MACE-MPA-0 (machine-learned potential) gives a neutral Ti vacancy (site 1 of 3) in Ti5Mn4Co (P4/mmm) (40-atom cell, from the pure elements) a defect formation enthalpy ΔH_f of 3.66 eV. r2SCAN meta-GGA gives RuIr2 (Immm) an a-axis lattice constant of 2.700 angstrom, a unit-cell parameter b of 3.825 angstrom, a c-axis lattice parameter of 8.111 angstrom, a mass density of 19.25 g/cm³, an average nearest-neighbour interatomic distance of 2.686 angstrom and an average distance d_avg from Ir to the 12 nearest atoms of 2.704 angstrom. r2SCAN+D4 predicts that a neutral missing sulfur atom (site 4 of 5) in Cd4Hg4S5Te3 (Pm) (supercell size: 32 atoms, reference: pure elements) has a defect formation enthalpy ΔH_f of 1.38 eV. vdW-DF-cx gives the (10-10) surface of Zr3Ir2AuAl3 (P-62m) (18.9 Å film) (remark: doubtful: it includes the strain energy of another functional's geometry) a γ_surf of 2.49 J m-2.